{"formula": "ZrNbO4", "sg": "I41md", "xc": "r²SCAN", "mean imaginary dielectric constant ε₂ due to interband transitions at wavelengths of 800 to 2500 nm": 9.3}
{"formula": "YZr2Zn2", "sg": "Cmcm", "xc": "r²SCAN", "mean imaginary dielectric constant ε₂ due to interband transitions at wavelengths of 800 to 2500 nm": 36}
{"formula": "Sc2SbTe", "sg": "R-3m", "xc": "r2SCAN+rVV10", "mean imaginary dielectric constant ε₂ due to interband transitions at wavelengths of 800 to 2500 nm": 5.4}
{"formula": "intermetallic La3Rh2Sn7", "sg": "Cmmm, no. 65", "xc": "r²SCAN", "mean imaginary dielectric constant ε₂ due to interband transitions at wavelengths of 800 to 2500 nm": 28}
{"formula": "Y8BTe4Se3", "sg": "R-3m, no. 166", "xc": "r2SCAN+rVV10", "mean imaginary dielectric constant ε₂ due to interband transitions at wavelengths of 800 to 2500 nm": 16}
{"formula": "intermetallic SrCaMg2In2", "sg": "P-3m1, no. 164", "xc": "r²SCAN", "mean imaginary dielectric constant ε₂ due to interband transitions at wavelengths of 800 to 2500 nm": 30}
{"formula": "Co3IrGa4", "sg": "I4/mmm", "xc": "r²SCAN", "mean imaginary dielectric constant ε₂ due to interband transitions at wavelengths of 800 to 2500 nm": 23}
{"formula": "Y2Pt4InGe3 (yttrium platinum indium germanide)", "sg": "P-4m2, no. 115", "xc": "r²SCAN", "mean imaginary dielectric constant ε₂ due to interband transitions at wavelengths of 800 to 2500 nm": 24}
{"formula": "intermetallic SmPdSn", "sg": "Pnma, no. 62", "xc": "r²SCAN", "mean imaginary dielectric constant ε₂ due to interband transitions at wavelengths of 800 to 2500 nm": 21}
{"formula": "MnNb4S8", "sg": "P63/mmc", "xc": "r²SCAN", "mean imaginary dielectric constant ε₂ due to interband transitions at wavelengths of 800 to 2500 nm": 4.8}
{"formula": "VAuGa", "sg": "P4/nmm", "xc": "r²SCAN", "mean imaginary dielectric constant ε₂ due to interband transitions at wavelengths of 800 to 2500 nm": 24}
{"formula": "Y2Ru5AlSi2 (yttrium ruthenium aluminum silicide)", "sg": "P4/mbm, no. 127", "xc": "r²SCAN", "mean imaginary dielectric constant ε₂ due to interband transitions at wavelengths of 800 to 2500 nm": 21}
{"formula": "Hf2TaNbC4", "sg": "P2/m", "xc": "r²SCAN", "mean imaginary dielectric constant ε₂ due to interband transitions at wavelengths of 800 to 2500 nm": 14}
{"formula": "Pt5GaP (platinum gallium phosphide)", "sg": "P4/mmm, no. 123", "xc": "r²SCAN", "mean imaginary dielectric constant ε₂ due to interband transitions at wavelengths of 800 to 2500 nm": 27}
{"formula": "intermetallic PdPtGa2", "sg": "P21, no. 4", "xc": "r²SCAN", "mean imaginary dielectric constant ε₂ due to interband transitions at wavelengths of 800 to 2500 nm": 29}
{"formula": "MoRh2Al8", "sg": "Immm", "xc": "r²SCAN", "mean imaginary dielectric constant ε₂ due to interband transitions at wavelengths of 800 to 2500 nm": 19}
{"formula": "Nb3Mo3B4 (niobium molybdenum boride)", "sg": "Amm2, no. 38", "xc": "r²SCAN", "mean imaginary dielectric constant ε₂ due to interband transitions at wavelengths of 800 to 2500 nm": 44}
{"formula": "NdCrAsO", "sg": "P4/nmm, no. 129", "xc": "r²SCAN", "mean imaginary dielectric constant ε₂ due to interband transitions at wavelengths of 800 to 2500 nm": 8.0}
{"formula": "PrRu2Al10", "sg": "Cmcm", "xc": "r²SCAN", "mean imaginary dielectric constant ε₂ due to interband transitions at wavelengths of 800 to 2500 nm": 32}
{"formula": "Ba3Si4 (barium silicide)", "sg": "Immm, no. 71", "xc": "r²SCAN", "mean imaginary dielectric constant ε₂ due to interband transitions at wavelengths of 800 to 2500 nm": 18}
{"formula": "Ag2Zn", "sg": "I4/mmm", "xc": "r²SCAN", "mean imaginary dielectric constant ε₂ due to interband transitions at wavelengths of 800 to 2500 nm": 13}
{"formula": "intermetallic PtAgAu4", "sg": "Cmmm, no. 65", "xc": "r²SCAN", "mean imaginary dielectric constant ε₂ due to interband transitions at wavelengths of 800 to 2500 nm": 27}
{"formula": "La2Ni3InSi4 (lanthanum nickel indium silicide)", "sg": "P-4m2, no. 115", "xc": "r²SCAN", "mean imaginary dielectric constant ε₂ due to interband transitions at wavelengths of 800 to 2500 nm": 23}
{"formula": "Zr3SiO", "sg": "Cmcm", "xc": "r²SCAN", "mean imaginary dielectric constant ε₂ due to interband transitions at wavelengths of 800 to 2500 nm": 36}